## ordered Zn0.25Cd0.25Hg0.5S0.75Se0.25 [Pm]
Stillinger-Weber (force field) results
shear modulus (Hill average): 28.20 GPa
Young's modulus (Hill average): 73.95 GPa
highest zone-centre vibration of the computed cell: 424.1 cm⁻¹
energy of mixing from Cd2Hg2S3Se and Zn2Hg2S3Se in the Pm structure: 6.833 meV/atom
Poisson's ratio (Hill average): 0.311
longitudinal speed of sound in a polycrystal: 4.005 km/s

## ordered TiRhAs0.25P0.75 [P-43m]
PET-OMAD-S (machine-learned potential) results
shear modulus (Hill average): 62.28 GPa
Young's modulus (Hill average): 166.5 GPa
highest zone-centre vibration of the computed cell: 350.5 cm⁻¹
energy of mixing from TiRhAs and TiRhP in the F-43m structure: 2.898 meV/atom
Poisson's ratio (Hill average): 0.337
longitudinal speed of sound in a polycrystal: 6.096 km/s

## Ta2NbVO10 [Pm]
PET-OMAD-S (machine-learned potential) results
shear modulus (Hill average): 24.54 GPa
Young's modulus (Hill average): 65.13 GPa
highest zone-centre vibration of the computed cell: 969.6 cm⁻¹
Poisson's ratio (Hill average): 0.327
longitudinal speed of sound in a polycrystal: 4.525 km/s
transverse speed of sound in a polycrystal: 2.295 km/s

## Mg2GaBiN4 [Pmc21]
PET-OMAD-S+D3(BJ) (machine-learned potential) results
shear modulus (Hill average): 59.75 GPa
Young's modulus (Hill average): 155.1 GPa
highest zone-centre vibration of the computed cell: 681.2 cm⁻¹
Poisson's ratio (Hill average): 0.298
longitudinal speed of sound in a polycrystal: 5.877 km/s
transverse speed of sound in a polycrystal: 3.155 km/s

## Sr4CaCdN2Bi2 [P4/mmm]
BEEF-vdW results
shear modulus (Hill average): 34.74 GPa
Young's modulus (Hill average): 82.66 GPa
elastic constant C11: 86.37 GPa
elastic constant C12: 14.92 GPa
elastic constant C13: 26.77 GPa
elastic constant C33: 91.41 GPa

## Mg6Te5Se [C2/m]
r²SCAN results
shear modulus (Hill average): 35.17 GPa
Young's modulus (Hill average): 86.05 GPa
energy of mixing from MgSe and MgTe in the Fm-3m structure: 15.43 meV/atom
Poisson's ratio (Hill average): 0.223
longitudinal speed of sound in a polycrystal: 4.577 km/s
transverse speed of sound in a polycrystal: 2.733 km/s

## PbGaMg4 [P4/mmm]
PET-OMat-S (machine-learned potential) results
shear modulus (Hill average): 19.75 GPa
Young's modulus (Hill average): 50.73 GPa
elastic constant C11: 65.20 GPa
elastic constant C12: 22.79 GPa
elastic constant C13: 28.42 GPa
elastic constant C33: 62.99 GPa

## TiIr2In [I4/mmm]
PET-OMat-S (machine-learned potential) results
shear modulus (Hill average): 79.96 GPa
Young's modulus (Hill average): 212.4 GPa
elastic constant C11: 269.7 GPa
elastic constant C12: 163.8 GPa
elastic constant C13: 175.9 GPa
elastic constant C33: 284.5 GPa

## Sn3Si6C [Imm2]
PET-MAD-S 1.6 (machine-learned potential) results
shear modulus (Hill average): 42.53 GPa
Young's modulus (Hill average): 108.0 GPa
Poisson's ratio (Hill average): 0.269
Vickers hardness (empirical estimate): 6.422 GPa
longitudinal speed of sound in a polycrystal: 5.728 km/s
transverse speed of sound in a polycrystal: 3.218 km/s

## RhIrBaB2 [I-4m2]
SevenNet-l3i5 (machine-learned potential) results
shear modulus (Hill average): 32.60 GPa
Young's modulus (Hill average): 87.37 GPa
elastic constant C11: 211.8 GPa
elastic constant C12: 89.79 GPa
elastic constant C13: 36.12 GPa
elastic constant C33: 122.2 GPa

## SnFe2Sr2BaO9 [P-3m1]
r²SCAN results
shear modulus (Hill average): 94.60 GPa
Young's modulus (Hill average): 238.1 GPa
elastic constant C11: 298.3 GPa
elastic constant C12: 103.3 GPa
elastic constant C13: 92.49 GPa
elastic constant C33: 304.6 GPa

## ordered InP0.8Sb0.2 [I-4m2]
LDA results
shear modulus (Hill average): 29.86 GPa
Young's modulus (Hill average): 77.44 GPa
elastic constant C11: 111.8 GPa
elastic constant C12: 29.51 GPa
elastic constant C13: 50.07 GPa

## Ba4SO3 [Cmce]
SevenNet-l3i5 (machine-learned potential) results
shear modulus (Hill average): 20.88 GPa
Young's modulus (Hill average): 55.07 GPa
highest zone-centre vibration of the computed cell: 349.3 cm⁻¹
energy of mixing from BaO and BaS in the P63/mmc structure: 97.45 meV/atom
Poisson's ratio (Hill average): 0.319
longitudinal speed of sound in a polycrystal: 3.857 km/s

## AlCu2Ca [P63/mmc]
PET-OMAD-S (machine-learned potential) results
shear modulus (Hill average): 30.37 GPa
Young's modulus (Hill average): 76.50 GPa
elastic constant C11: 148.5 GPa
elastic constant C12: 49.52 GPa
elastic constant C13: 18.89 GPa
elastic constant C33: 61.50 GPa

## CsRb3Na2As2 [P3m1]
MACE-MPA-0 (machine-learned potential) results
shear modulus (Hill average): 6.75 GPa
Young's modulus (Hill average): 16.71 GPa
highest zone-centre vibration of the computed cell: 132.7 cm⁻¹
energy of mixing from Rb2NaAs and Cs2NaAs in the P63/mmc structure: 3.975 meV/atom
Poisson's ratio (Hill average): 0.237
longitudinal speed of sound in a polycrystal: 2.498 km/s

## AlIrBaO6 [P312]
PBEsol results
shear modulus (Hill average): 36.62 GPa
Young's modulus (Hill average): 97.42 GPa
elastic constant C11: 189.2 GPa
elastic constant C12: 91.70 GPa
elastic constant C13: 57.64 GPa
elastic constant C33: 112.7 GPa